formula & case & functional & remark & result \\
\hline
gas-phase ligand exchange Ru(dmpd)2 + Al(CH3)3 → Ru(dmpd)(CH3) + Al(dmpd)(CH3)2 & dmpd: 2,4-dimethylpentadienyl & ωB97X-D3(BJ) & - & singlet TS entropy with respect to the isolated reactants (step 1 of 2, 298 K, 1 bar) -191.3 J/(mol K); ZPE contribution to ΔH‡ referenced to infinitely separated reactants (singlet channel, step 1 of 2) 5.4 kJ/mol \\
the gas-phase ligand exchange TiBr4 + Zn(C2H5)2 → Ti(C2H5)Br3 + Zn(C2H5)Br & - & ωB97X-D3(BJ) & - & transition-state entropy at 298 K and 1 bar (relative to the separated reactants, singlet path) -185.4 J/(mol K); zero-point contribution to the transition-state enthalpy (relative to the separated reactants, singlet path) 2.5 kJ/mol \\
gas-phase reaction HfCpCl3 + SiH3OSiOSiH3 → Hf(SiCl(OSiH3)2)CpCl2 & second reactant: a molecular model of a twofold Si, which is a silylene; surface modeled: silica & ωB97X-D3(BJ) & another of the model's groups binds in the highest saddle, which may lie too low & singlet TS entropy with respect to the isolated reactants (step 2 of 2, 298 K, 1 bar) -207.5 J/(mol K); ZPE contribution to ΔH‡ referenced to infinitely separated reactants (singlet channel, step 2 of 2) 5.5 kJ/mol \\
the gas-phase silylation RuCp2 + SiH4 → Ru(SiH3)Cp + CpH & - & ωB97X-D3(BJ) & - & singlet TS entropy with respect to the isolated reactants (step 2 of 2, 298 K, 1 bar) -126.7 J/(mol K); ZPE contribution to ΔH‡ referenced to infinitely separated reactants (singlet channel, step 2 of 2) 1.6 kJ/mol \\
gas-phase ligand exchange between TaCl$_{5}$ and Al(C$_{2}$H$_{5}$)$_{3}$ to form Ta(C$_{2}$H$_{5}$)Cl$_{4}$ and Al(C$_{2}$H$_{5}$)$_{2}$Cl & - & ωB97X-D3(BJ) & - & singlet TS entropy with respect to the isolated reactants (step 2 of 2, 298 K, 1 bar) -206.3 J/(mol K); ZPE contribution to ΔH‡ referenced to infinitely separated reactants (singlet channel, step 2 of 2) 8.5 kJ/mol \\
gas-phase ligand exchange between TiBr$_{4}$ and Al(C$_{2}$H$_{5}$)$_{3}$ to form Ti(C$_{2}$H$_{5}$)Br$_{3}$ and Al(C$_{2}$H$_{5}$)$_{2}$Br & - & ωB97X-D3(BJ) & - & singlet TS entropy with respect to the isolated reactants (step 1 of 2, 298 K, 1 bar) -193.0 J/(mol K); ZPE contribution to ΔH‡ referenced to infinitely separated reactants (singlet channel, step 1 of 2) 5.4 kJ/mol \\
the gas-phase silylation RhCl(PF3)2 + Si2H6 → Rh(SiH3)(PF3)2 + SiH3Cl & - & ωB97X-D3(BJ) & - & singlet TS entropy with respect to the isolated reactants (step 1 of 2, 298 K, 1 bar) -181.9 J/(mol K); ZPE contribution to ΔH‡ referenced to infinitely separated reactants (singlet channel, step 1 of 2) 4.4 kJ/mol \\
gas-phase ligand exchange Cu(Me-amd) + SiH3N(CH3)2 → Cu(N(CH3)2) + SiH3N(C(CH3)(NCH3))(CH3) & Me-amd: N,N'-dimethylacetamidinate & ωB97X-D3(BJ) & - & singlet TS entropy with respect to the isolated reactants (step 1 of 2, 298 K, 1 bar) -224.3 J/(mol K); ZPE contribution to ΔH‡ referenced to infinitely separated reactants (singlet channel, step 1 of 2) 12.1 kJ/mol \\
gas-phase oxidative-addition pathway from Ni(CO)$_{3}$ + HI to NiHI(CO)$_{3}$ & - & ωB97X-D3(BJ) & - & singlet TS entropy with respect to the isolated reactants (step 2 of 2, 298 K, 1 bar) -143.1 J/(mol K); ZPE contribution to ΔH‡ referenced to infinitely separated reactants (singlet channel, step 2 of 2) 7.2 kJ/mol \\
the gas-phase oxidative addition RhCl(PF3)2 + H2 → RhH2Cl(PF3)2 & - & ωB97X-D3(BJ) & - & singlet TS entropy with respect to the isolated reactants (step 2 of 2, 298 K, 1 bar) -120.1 J/(mol K); ZPE contribution to ΔH‡ referenced to infinitely separated reactants (singlet channel, step 2 of 2) 9.8 kJ/mol \\
CoH(acac) + AlH$_{2}$(acac) product channel of the gas-phase Co(acac)2 + AlH$_{3}$ reaction & acac: acetylacetonate & ωB97X-D3(BJ) & - & transition-state entropy at 298 K and 1 bar (relative to the separated reactants, quartet path, step 2 of 2) -158.6 J/(mol K); zero-point contribution to the transition-state enthalpy (relative to the separated reactants, quartet path, step 2 of 2) 14.5 kJ/mol \\
gas-phase oxidative addition Ru(C2H5)Cp(CO) + H2 → RuH2(C2H5)Cp(CO) & - & ωB97X-D3(BJ) & - & singlet TS entropy with respect to the isolated reactants (step 1 of 2, 298 K, 1 bar) -77.2 J/(mol K); ZPE contribution to ΔH‡ referenced to infinitely separated reactants (singlet channel, step 1 of 2) 2.4 kJ/mol \\